Calculated properties

| compound | symmetry | method | magnetic moment [μB per atom] |
|---|---|---|---|
| monoclinic SnCdLi<sub>2</sub>S<sub>4</sub> | P2<sub>1</sub> | r2SCAN+rVV10 | 0.00 |